{"formula": "Ni5Fe4", "sg": "I4/mmm", "xc": "DFT-r2SCAN", "average Bader volume per Fe atom [Å^3]": 10.9, "average Bader volume per Ni atom [Å^3]": 11.4}
{"formula": "ZrInCuSe2S", "sg": "Cmcm", "xc": "DFT-r2SCAN", "computed direct band gap [eV]": 0.42}
{"formula": "MnBiNaF6", "sg": "P-31c", "xc": "r²SCAN+U", "mean Bader charge on sodium atoms [e]": 0.90, "mean Bader charge on bismuth atoms [e]": 2.27, "mean Bader charge on manganese atoms [e]": 1.66, "mean Bader charge on fluorine atoms [e]": -0.81}
{"formula": "LiNi2P2", "sg": "I4/mmm", "xc": "DFT-r2SCAN", "Ni 3d PDOS per atom integrated over occupied states": 8.9, "centre of gravity of the occupied Ni 3d states with respect to the Fermi energy [eV]": -2.63, "P 3p PDOS per atom integrated over occupied states": 3.9, "centre of gravity of the occupied P 3p states with respect to the Fermi energy [eV]": -5.07}
{"formula": "SrCoAgP", "sg": "P4/nmm", "xc": "DFT-r2SCAN", "net magnetic moment μ [Bohr magnetons per atom]": 0.00}
{"formula": "SnSbO4", "sg": "I41md", "xc": "DFT-r2SCAN", "average Bader volume per Sn atom [Å^3]": 10.6, "average Bader volume per Sb atom [Å^3]": 11.8, "average Bader volume per O atom [Å^3]": 13.7}
{"formula": "VK2RbF5", "sg": "Immm", "xc": "r²SCAN+U", "convex hull distance ΔE_hull [meV/atom]": 6, "ρ_calc [g cm⁻³]": 3.31}
{"formula": "Au3PdMg4", "sg": "R-3m", "xc": "DFT-r2SCAN", "plasma frequency ω_p [eV]": 7.17, "rms Fermi velocity ⟨v_F²⟩^(1/2) [×10⁵ m/s]": 11.5, "ρ_0λ product [×10⁻¹⁶ Ω m²]": 11.5, "plasma frequency along the direction where it is lowest [eV]": 6.18, "ω_p,max [eV]": 7.61, "resistivity–mean free path product along the best axis [×10⁻¹⁶ Ω m²]": 10.4}